Computed values

crystal	symmetry	system	method	remark	result
Mg-Ti-Nb compound MgTi2Nb	P4/mmm	(110) face, 9.3 Å slab	r2SCAN meta-GGA	-	mean distance to the nearest neighbour 2.752 Å; distance between the film's outermost nuclei 7.078 Å; shortest distance between two atoms 2.657 Å
CsRb7As2I2	Pm	-	MS-PBEl	doubtful: so small a gap may close between the k-points	calculated band gap 0.09 eV
Ta-Rh-Al compound Ta2RhAl3	P63/mmc	substitutional vanadium impurity at the Ta site, 1 in every 12 substituted	r2SCAN+SOC	-	density of states within about 0.4 eV of the Fermi level 0.571 states/eV per atom
Co-Pt-Ni compound CoPt2Ni2	R3m	neutral vacancy on the Pt sublattice (VPt) (next to 3 Ni and 9 Pt), cell size N_atoms = 35	r2SCAN+rVV10	-	density of states within about 0.4 eV of the Fermi level 0.963 states/eV per atom; spin polarisation near the Fermi level -60.54 %; net spin moment of the cell 29 μB; largest spin moment on one atom 2.143 μB
ZnAl5S8	F-43m	Cl substituting for S (next to 3 Al and 1 Zn), 1 in 32	WC	doubtful	density of states within about 0.4 eV of the Fermi level 0.155 states/eV per atom
super-Cmcm indium antimonide	-	substitutional Ca impurity at the In site (CaIn) (site 2 of 2), Ca doping level: 16.7%	HSE12s	-	density of states within about 0.4 eV of the Fermi level 0.290 states/eV per atom
AuCoO2 (gold cobalt oxide)	P63/mmc	substitutional Ni impurity at the Co site (NiCo), 1 in every 8 substituted	r2SCAN meta-GGA	-	lattice constant a 2.893 Å; lattice constant c 12.14 Å; mean distance from the doped site to its 6 nearest neighbours 1.970 Å; change in volume per atom 0.452 %
Zr-Au-In compound Zr4Au3In	P4/mmm	neutral vacancy on the Au sublattice (VAu) (site 2 of 3), cell size N_atoms = 32	HSE06 hybrid DFT	-	density of states within about 0.4 eV of the Fermi level 0.813 states/eV per atom
K2AgNiBr6 (potassium silver nickel bromide)	R-3	(10-10) face, 4.2 Å slab	SevenNet-0 (machine-learned potential)	-	surface energy 0.02 J/m2
Ba3ScNb2O9 (barium scandium niobium oxide)	P-3m1	neutral vacancy on the Ba sublattice (VBa) (site 1 of 2), cell size N_atoms = 30	DFT (PBEsol)	-	density of states within about 0.4 eV of the Fermi level 0.000 states/eV per atom
In8N7As	Pm	neutral vacancy on the N sublattice (VN) (site 2 of 7), cell size N_atoms = 32	HSE06 hybrid DFT	-	density of states within about 0.4 eV of the Fermi level 0.110 states/eV per atom
Mg-Zr-Rh-Zn compound MgZrRhZn	F-43m	(110) face, 9.1 Å slab	DFT-LDA	-	density of states within about 0.2 eV of the Fermi level 0.786 states/eV per atom